First-principles data

Task: estimate the CCSD(T)//ωB97X-D3(BJ) result for the gas-phase dissociative electron attachment e⁻ + TaCl5(PH3) → TaCl4(PH3) + Cl⁻ (remark: not checked against measurements).
Answer: 0 K thermochemical threshold energy 0.12 eV

Task: estimate the CCSD(T)//ωB97X-D3(BJ) result for the gas-phase dissociative electron attachment e⁻ + PCl2(OSiMe3) → PCl2⁻ + OSiMe3 (remark: not checked against measurements).
Answer: 0 K thermochemical threshold energy 2.86 eV

Task: estimate the PBE0-D3(BJ)//ωB97X-D3(BJ) result for the gas-phase dissociative ionization e⁻ + SeH(NEt2) → Se(NEt2) + H⁺ + 2 e⁻ (remark: not checked against measurements).
Answer: 0 K thermochemical threshold energy 16.23 eV

Q: What does B2GP-PLYP-D3(BJ)//ωB97X-D3(BJ) give for the gas-phase dissociative ionization e⁻ + LaCp2(SiH3) → LaCp2⁺ + SiH3 + 2 e⁻ (remark: not checked against measurements)?
A: The 0 K thermochemical threshold energy is 7.23 eV.

Q: What does ωB97M-V//ωB97X-D3(BJ) give for the gas-phase dissociative electron attachment e⁻ + NbF5(NMe3) → NbF4(NMe3)⁻ + F (remark: not checked against measurements)?
A: The 0 K thermochemical threshold energy is 4.64 eV.

Q: What does PBE0-D3(BJ)//ωB97X-D3(BJ) give for the gas-phase dissociative ionization e⁻ + Sn(hmds)(OH) → Sn(OH)⁺ + hmds + 2 e⁻ (hmds: bis(trimethylsilyl)amido) (remark: not checked against measurements)?
A: The 0 K thermochemical threshold energy is 10.16 eV.

Task: estimate the PBE0-D3(BJ)//ωB97X-D3(BJ) result for the H⁻ + Mg(NiPr$_{2}$)⁺ (rearranged) ion-pair channel of gas-phase MgH(NiPr$_{2}$) under electron impact (remark: not checked against measurements).
Answer: 0 K thermochemical threshold energy 8.75 eV

Q: What does CCSD(T)//ωB97X-D3(BJ) give for the gas-phase dissociative electron attachment e⁻ + MnCp(OH) → Mn(OH) + Cp⁻ (remark: not checked against measurements)?
A: The 0 K thermochemical threshold energy is 1.58 eV.

Q: What does CCSD(T)//ωB97X-D3(BJ) give for the gas-phase dissociative electron attachment e⁻ + TeMe(NHtBu) → TeMe + NHtBu⁻ (remark: not checked against measurements)?
A: The 0 K thermochemical threshold energy is 1.25 eV.

Task: estimate the ωB97M-V//ωB97X-D3(BJ) result for the gas-phase dissociative ionization e⁻ + VCl3(OtBu) → VCl2(OtBu)⁺ + Cl + 2 e⁻ (remark: not checked against measurements).
Answer: 0 K thermochemical threshold energy 11.35 eV

Q: What does CCSD(T)//ωB97X-D3(BJ) give for the gas-phase dissociative electron attachment e⁻ + Y(iPr)Cl2 → Y(iPr)Cl + Cl⁻ (remark: not checked against measurements)?
A: The 0 K thermochemical threshold energy is 1.86 eV.

Task: estimate the ωB97M-V//ωB97X-D3(BJ) result for the electron-induced gas-phase heterolytic cleavage of WCl$_{5}$(NiPr$_{2}$) to WCl$_{5}$⁻ and NiPr$_{2}$⁺ with rearrangement of the cation (remark: not checked against measurements; far from the other functionals).
Answer: 0 K thermochemical threshold energy 2.70 eV

Q: What does r2SCAN-D4//ωB97X-D3(BJ) give for the gas-phase ion-pair formation e⁻ + CrCp(CO)2(NO) → Cr(CO)2(NO)⁺ + Cp⁻ + e⁻ (remark: not checked against measurements; the double hybrid and the other functionals disagree; a ground state's spin is unsure)?
A: The 0 K thermochemical threshold energy is 10.61 eV.

Task: estimate the B2GP-PLYP-D3(BJ)//ωB97X-D3(BJ) result for the gas-phase dissociative ionization e⁻ + LaCp2H → LaCp2⁺ + H + 2 e⁻ (remark: not checked against measurements).
Answer: 0 K thermochemical threshold energy 7.42 eV

Task: estimate the ωB97M-V//ωB97X-D3(BJ) result for the gas-phase dissociative electron attachment e⁻ + Nb(SiMe3)Cl4 → Nb(SiMe3)Cl3⁻ + Cl (remark: not checked against measurements).
Answer: 0 K thermochemical threshold energy 0.91 eV

Q: What does CCSD(T)//ωB97X-D3(BJ) give for the gas-phase ion-pair formation e⁻ + WCl3Br2 → WCl2Br2⁺ + Cl⁻ + e⁻ (remark: not checked against measurements; some of this molecule's thresholds have a large triples correction)?
A: The 0 K thermochemical threshold energy is 7.11 eV.